Computed values

trigonal Hf2Ni4ZnGa [P-3m1, No. 164] by LAK (remark: doubtful: it includes the strain energy of another functional's geometry) → formation energy -0.4 eV atom⁻¹
orthorhombic Ca2MgCo2 [Immm, No. 71] by PBEsol → lowest zone-centre optic mode frequency (negative when imaginary) 119.9 cm⁻¹